Simulation summary

compound & space group & system & method & surface formation energy [J m-2] \\
\hline
tetragonal MnFe$_{3}$PtNi$_{3}$ & P4mm & (110) slab, 5.5 Å thick film & SevenNet-0 (machine-learned potential) & 1.67 \\